Calculated properties

At the r2SCAN+rVV10 level, the ligand transfer F* + Zn(C2H5)2 → C2H5* + ZnF(C2H5), which hands C2H5 to a top Li atom (originally bonded to 5 F) on LiF(100) (surface unit cell of 1.18 nm²) shows a d(C–Li) of the new bond in the product of 2.37 angstrom.